DFT results

* MgTiIrGa (F-43m), +1% uniaxial strain parallel to [111]: SevenNet-l3i5 (machine-learned potential) V/N 15 Å³ per atom